First-principles data

gaseous SbCl3(NMe3), name: trichloro(trimethylamine)antimony by ωB97X-D3(BJ) → largest Cl-Sb-N angle 172 degrees